DFT results

As1 Cs1 H2 (space group No. 5) / PET-MAD-S 1.6+D3(BJ) (machine-learned potential) / bulk modulus 13 GPa
Mg3 Mn3 Se4 Te2 (space group No. 156), +3% biaxial strain in the (0001) plane, other dimensions held / HSE06 hybrid DFT (remark: not the ground state) / lowest optical phonon at the zone centre (negative if imaginary) 26.09 cm⁻¹
Au1 Br1 O2 Sr2 (space group No. 166), on the lattice of Sr2AuO2Cl / TASK / calculated band gap 3.66 eV
Nb3 Se1 Te8 (space group No. 12), +3.38% shear strain between [100] and [010] / DFT-LDA / density of states within about 0.4 eV of the Fermi level 0.688 states/eV per atom